Computed values

* NiSi (Pnma, orthorhombic), carbon atoms inserted at random interstitial positions, 6.2 defects/100 lattice sites, MLIP-chosen starting site: LDA on PBEsol geometries (remark: the interstitials may not be on their most stable site; many defects may have changed form on relaxing; a cell changed shape, which a film might not allow) change in energy per interstitial if begun instead on the site that a DFT search chose -0.07 eV